DFT results

Crystal	System	Theory	Remark	Quadrupole coupling C_Q of ⁷¹Ga [MHz]
amorphous InGaZnO4 (cooled at 270 K/ps)	Ga atom (bonded to 4 O; 3.56 Å from the defect) at an O vacancy holding one H (charge -1; as H on metal; the missing O was bonded to 2 In, 1 Ga and 1 Zn; nearest metals In at 1.9 Å, Ga at 1.9 Å, Zn at 2.0 Å, In at 2.7 Å and Ga at 3.6 Å)	HSE06 on r²SCAN geometries	such values missed their lab check; a learned potential made the glass; it may ionize in a larger cell; metals trap two of the electrons, and in HSE06 such forms are almost never as stable as charge +1	9.9